Crystal; Space group; Functional; Result
CsRb3TlBr5; P1; MACE-MPA-0 (machine-learned potential); "shear modulus (Hill average) 6.13 GPa; Young's modulus (Hill average) 15.70 GPa; highest zone-centre vibration of the computed cell 98.05 cm⁻¹; energy of mixing from Cs4TlBr5 and Rb4TlBr5 in the I4 structure 3.269 meV/atom; Poisson's ratio (Hill average) 0.280; longitudinal speed of sound in a polycrystal 2.301 km/s"
AlB2P2As; I-4m2; SevenNet-l3i5 (machine-learned potential); "shear modulus (Hill average) 62.53 GPa; Young's modulus (Hill average) 162.9 GPa; elastic constant C11 235.9 GPa; elastic constant C12 68.07 GPa; elastic constant C13 103.7 GPa; elastic constant C33 212.8 GPa"